DFT results

formula  space group  functional  calculated band gap [eV]
Cs2Cd2SbBi  P4mm  HSE06 hybrid DFT  0.00